Computed values

Compound & Symmetry & Method & Mixing energy relative to Al$_2$PAs and Ga$_2$PAs in the P$\bar{4}$m2 structure [meV/atom] \\
\hline
GaAl$_3$P$_2$As$_2$ & No. 42 & PET-MAD-S 1.6+D3(BJ) (machine-learned potential) & 0.937 \\